Cd2Zn (space group #225) (lattice fixed to that of ZnSn2) was studied in r²SCAN (remark: doubtful: two programs disagree under PBEsol), where its electron-phonon mass enhancement parameter λ equals 0.849.
Within HISS, Se3Sn4Te (space group #166) ((0001) plane strained biaxially by +1.5%, remaining dimensions unchanged) is found to have a strain energy Es of 4.173 meV/atom and a mean in-plane normal stress in the tension-positive convention of 1.494 GPa.
BaNiO3 (barium nickelate) (space group #221) was studied in rev-vdW-DF2+SOC (remark: doubtful), where its magnetic moment per atom equals 0.21 Bohr magnetons per atom.
Within GGA-PBEsol, BaSrCdP2 (space group Cmc21) is found to have a vt (polycrystal) of 2.442 km s⁻¹ and a Debye temperature from elastic wave velocities of 267.1 K.
Within GGA-PBEsol, Ga2Rh (space group #140) (remark: doubtful) is found to have a DOS within ~0.2 eV of EF of 0.477 states/eV per atom.
BaPbZnO2Br2 (space group Cm) was studied in HSE, where its computed energy band gap equals 3.93 eV.
Ge2MgSrZn2 (space group #164) ((0001) plane strained biaxially by -2.4%) was studied in r²SCAN, where its (0001) out-of-plane strain equals 1.977 %.
Within GGA-PBEsol, Cu3Y2Zn (space group #166) is found to have a formation enthalpy of -0.21 eV/atom.
BaLi4Sb2 (space group #166) was studied in GGA-PBEsol, where its electron effective mass m* equals 0.37 mₑ.
Ge2LaY (space group #38) was studied in GGA-PBEsol, where its DOS within ~0.2 eV of EF equals 0.696 states/eV per atom, its mean Fermi speed equals 3.390 10⁵ m/s, its arithmetic mean of the Voigt and Reuss shear moduli equals 46.33 GPa, its E_Hill equals 115.8 GPa, its direction-averaged Drude plasma frequency equals 3.207 eV and its ⟨ρλ⟩ (orientational average) equals 19.37 10⁻¹⁶ Ω m².
Within HSE, Y2LuAlO (space group P4/mmm) (at 15 GPa) is found to have a DOS within ~0.2 eV of EF of 0.433 states/eV per atom.
InO2STi4 (space group #187) (lattice fixed to that of Ti4InN2S) was studied in PBEsol+DMFT, where its largest screened d-shell local moment in the paramagnetic phase equals 0.251 Bohr magnetons, its largest instantaneous d-shell magnetic moment equals 1.622 Bohr magnetons and its quasiparticle mass enhancement factor m*/mb equals 1.312.
BAl6Sb3As4 (space group C2/m) was studied in r²SCAN, where its lowest q = 0 optical phonon frequency ν_opt (minus sign if imaginary) equals -288.0 cm-1.
Within rev-vdW-DF2, S2Se2SnTi (space group #156) (under an applied pressure of 2 GPa) (remark: doubtful: the gap is so narrow that the bands may be crossed or inverted) is found to have a computed smallest valence-to-conduction band gap at the same k-point of 0.139 eV.
Within GGA-PBEsol, ZrHf2Ru (space group P4mm) is found to have a bulk modulus B of 138 GPa.
MgSe2 (space group #166) ((0001) plane strained biaxially by +3.6%, remaining dimensions unchanged) was studied in GGA-PBEsol, where its lowest q = 0 optical phonon frequency ν_opt (minus sign if imaginary) equals 77.75 cm-1.
B7N6As (space group R3m) was studied in HSE, where its volume equals 7.2 A^3/atom.
Ca2AuAs (space group Fm-3m) was studied in GGA-PBEsol, where its arithmetic mean of the Voigt and Reuss shear moduli equals 34.85 GPa, its E_Hill equals 87.01 GPa, its elastic stiffness c11 equals 123.8 GPa, its elastic stiffness c12 equals 24.52 GPa and its elastic stiffness c44 equals 27.42 GPa.
AgIrSc2 (space group #123) was studied in GGA-PBEsol, where its intrinsic resistivity at 300 K equals 18.8 μΩ-cm.
Ag2GeS4Zn (space group #121) was studied in optPBE-vdW, where its computed smallest valence-to-conduction band gap at the same k-point equals 0.458 eV. Experiment gives Ag2GeS4Zn (I-42m) a band gap of 2.5 eV (tetragonal).
Within HSE, AlTa7 (space group #65) is found to have a computed energy band gap of 0.00 eV.
AsBa2O6Sc (space group #225) was studied in DD-RSH-CAM, where its computed smallest valence-to-conduction band gap at the same k-point equals 6.033 eV.
Within HSE12s, IrAgCu3 (space group Cm) (+1.2% biaxial strain in the (001) plane) is found to have a volume of 13.9 A^3/atom.
B2Ba2CdO6 (space group #12) (+2% [010] uniaxial strain) was studied in N12, where its relative permittivity εr (electronic contribution, averaged over directions) equals 3.430 and its static refractive index n(0) averaged over directions equals 1.852.